## chalcopyrite silver aluminum diselenide, uniaxial strain ε = -1% along [001]
HSE06 results
remark: without LO-TO splitting
top zone-centre optical mode: 365 cm-1

## Cu2HgSiS4 in No. 7, +1.5% [001]/[010] shear strain
CHGNet 0.3.0 (machine-learned potential) results
remark: without LO-TO splitting
top zone-centre optical mode: 381 cm-1

## ordered CdS0.2Te0.8 in No. 82
PET-OMat-S (machine-learned potential) results
remark: without LO-TO splitting
top zone-centre optical mode: 235 cm-1

## Ti3Mo in No. 71
PBEsol results
remark: without LO-TO splitting
top zone-centre optical mode: 242 cm-1

## GeS2 (germanium(IV) sulfide) in No. 14
LDA results
remark: without LO-TO splitting
top zone-centre optical mode: 424 cm-1

## Ra2ZnSeO6 in Fm-3m, on the lattice of Ra2ZnTeO6
HISS results
remark: without LO-TO splitting
top zone-centre optical mode: 653 cm-1

## Y4InAl2N7 in R3m
PET-MAD-S 1.6 (machine-learned potential) results
remark: without LO-TO splitting
top zone-centre optical mode: 656 cm-1

## Zn4SSe2Te in No. 25, +3.6% [100]/[010] shear strain
r2SCAN results
remark: without LO-TO splitting
top zone-centre optical mode: 288 cm-1

## TiAuGa in No. 216
PBEsol results
remark: without LO-TO splitting
top zone-centre optical mode: 230 cm-1

## LaThN2I in P21/m
PBEsol results
remark: without LO-TO splitting
top zone-centre optical mode: 597 cm-1

## Cu3Au-type TiIr3
HSE06 results
remark: without LO-TO splitting
top zone-centre optical mode: 205 cm-1

## chalcopyrite AgTlSe2, (100) in-plane biaxial strain of -1.5%
PET-OMAD-S (machine-learned potential) results
remark: without LO-TO splitting
top zone-centre optical mode: 180 cm-1

## Hg5S4Se in Cm
Stillinger-Weber (force field) results
remark: without LO-TO splitting
top zone-centre optical mode: 347 cm-1

## YSc2AlN4 in R3m
MACE-MPA-0+D3(BJ) (machine-learned potential) results
remark: without LO-TO splitting
top zone-centre optical mode: 675 cm-1

## Y2Mn2CSi2 in C2/m, at 1.5 GPa
PBEsol results
remark: without LO-TO splitting
top zone-centre optical mode: 762 cm-1

## Zn8SeTe7 in P3m1, -1% biaxial strain in the (10-10) plane
r2SCAN results
remark: without LO-TO splitting
top zone-centre optical mode: 227 cm-1

## ScAgO in No. 129, fixed LuAgO cell
r2SCAN results
remark: without LO-TO splitting
top zone-centre optical mode: 533 cm-1

## In3AuAs4 in No. 121
PBEsol results
remark: without LO-TO splitting
top zone-centre optical mode: 210 cm-1

## RbKZnSn in No. 11, (001) in-plane biaxial strain of +2.4%
CHGNet 0.3.0+D3(BJ) (machine-learned potential) results
remark: doubtful: it relaxed to a cell whose proportions differ from the given one's by over 8%; without LO-TO splitting
top zone-centre optical mode: 161 cm-1

## Mg2Ti2Zr in No. 139
r2SCAN results
remark: without LO-TO splitting
top zone-centre optical mode: 267 cm-1

## NaBeAs in P-6m2, on the lattice of NaBeP
LDA results
remark: without LO-TO splitting
top zone-centre optical mode: 700 cm-1

## HfCu2Al in No. 225, fixed TiCu2Al cell
r2SCAN results
remark: without LO-TO splitting
top zone-centre optical mode: 312 cm-1

## TiRh3 in No. 221
HSE06 results
remark: without LO-TO splitting
top zone-centre optical mode: 232 cm-1

## NbW3 in No. 123
PET-MAD-S 1.6 (machine-learned potential) results
remark: without LO-TO splitting
top zone-centre optical mode: 229 cm-1

## ordered CdS0.75Te0.25 in No. 65
PBEsol results
remark: without LO-TO splitting
top zone-centre optical mode: 233 cm-1

## Pb2CaSbBr2Cl in No. 123
rev-vdW-DF2 results
remark: without LO-TO splitting
top zone-centre optical mode: 180 cm-1

## CsIrSe2 in No. 194
PBEsol results
remark: without LO-TO splitting
top zone-centre optical mode: 218 cm-1

## ScPSe in No. 139
PET-OMat-S (machine-learned potential) results
remark: without LO-TO splitting
top zone-centre optical mode: 258 cm-1

## Mg3Nb2O8 in No. 166, fixed Mg3V2O8 cell
PBEsol results
remark: without LO-TO splitting
top zone-centre optical mode: 893 cm-1

## CaV2PdO8 in No. 147, fixed BaV2PdO8 cell
PBEsol results
remark: without LO-TO splitting
top zone-centre optical mode: 924 cm-1

## InAl5P6 in No. 146, fixed InGa5P6 cell
GFN1-xTB (tight binding) results
remark: without LO-TO splitting
top zone-centre optical mode: 367 cm-1

## InGa2B2P5 in No. 160
PET-MAD-S 1.6 (machine-learned potential) results
remark: without LO-TO splitting
top zone-centre optical mode: 724 cm-1